DFT results

- KLiZn(N3)4 (space group I222): r2SCAN meta-GGA calculated density 1.70 g/cm³, E_compound − E_competing phases 243 meV/atom, cohesion energy 3.99 eV/atom
- LuZr₃S₆ (space group C2/m): DFT (PBEsol) calculated density 5.27 g/cm³, D(EF) 0.50 per eV per atom
- CrP₂ (space group I4/mcm), spin-unpolarized: r2SCAN meta-GGA calculated density 5.02 g/cm³, cohesion energy 3.52 eV/atom, D(EF) 0.723 per eV per atom
- GeIBr (space group Pnma): r2SCAN+rVV10 calculated density 4.78 g/cm³, E_compound − E_competing phases 24 meV/atom
- Li5CdO3 (space group C2/m): r2SCAN meta-GGA calculated density 3.65 g/cm³, E_compound − E_competing phases 48 meV/atom, cohesion energy 3.69 eV/atom
- V₁₄OsSb (space group Pm-3m): DFT (PBEsol) calculated density 7.92 g/cm³, D(EF) 1.26 per eV per atom
- Sn(TeO₃)₂ (space group Pc): r2SCAN meta-GGA calculated density 5.43 g/cm³, cohesion energy 4.06 eV/atom
- KTi2OS2 (space group P4/mmm): r2SCAN meta-GGA calculated density 3.12 g/cm³, E_compound − E_competing phases 10 meV/atom, cohesion energy 5.18 eV/atom, D(EF) 0.18 per eV per atom